First-principles data

r2SCAN meta-GGA gives Ba₂PbSi₂O₆(SO₄) (space group Pnma, orthorhombic) a mean Bader basin volume (Ba) of 24.3 Å³, a mean Bader basin volume (Pb) of 27.1 Å³, a mean Bader basin volume (Si) of 2.8 Å³, a mean Bader basin volume (S) of 3.5 Å³ and a mean Bader basin volume (O) of 16.0 Å³. r2SCAN+rVV10 predicts that CaPbSn2S4 (space group P2/m) has a calculated band gap of 0.18 eV. r2SCAN+U gives Fr₂RaU₂O₇ (space group I4/mmm, tetragonal) an electron mass (in the ab plane) of 2.8 m_e. r2SCAN meta-GGA predicts that Ba3Au4Si4 (space group C2/m) has a mean Bader charge (Ba) of 1.30 e, a mean Bader charge (Au) of -0.94 e and a mean Bader charge (Si) of -0.03 e. r2SCAN meta-GGA gives Nb₄Rh₅In (space group P4/mmm, tetragonal) (remark: metallic, and in good metals electrons carry most of the heat) a bulk over shear modulus of 2.64, a longitudinal sound speed of 5.62 km/s, a transverse sound speed of 2.82 km/s, a mean sound speed of 3.16 km/s, a Debye temperature of 375 K and a minimum lattice thermal conductivity of 0.99 W/(m K). r2SCAN meta-GGA gives Cr₅Mn₄ (space group I4/mmm, tetragonal) a magnetic moment of 0.00 μB/atom. r2SCAN meta-GGA predicts that Cu₃Au₈ (space group C2/m, monoclinic) has a plasma frequency of 7.73 eV, a rms Fermi velocity of 11.6 ×10⁵ m/s, a resistivity times mean free path of 9.77 ×10⁻¹⁶ Ω m², a lowest plasma frequency of 7.15 eV, a highest plasma frequency of 8.05 eV and a resistivity times mean free path along best axis of 8.95 ×10⁻¹⁶ Ω m². r2SCAN meta-GGA gives CaPt₂Al₃ (space group P6/mmm, hexagonal) a formation energy of -1.01 eV/atom. r2SCAN meta-GGA gives ThRhAl (space group P6̄2m, hexagonal) a formation energy of -0.95 eV/atom. GW (G0W0 from r2SCAN) predicts that Ga2GeO5 (space group Cmcm) has a calculated band gap of 5.24 eV. r2SCAN+rVV10 gives RbLiThSe3 (space group Cmcm) a nearest neighbours (Li–Se) of 2.53 Å, a nearest neighbours (Th–Se) of 2.91 Å and a nearest neighbours (Rb–Se) of 3.46 Å. r2SCAN meta-GGA predicts that Ti₅CSb₃ (space group P6₃/mcm, hexagonal) has a bulk modulus of 117 GPa.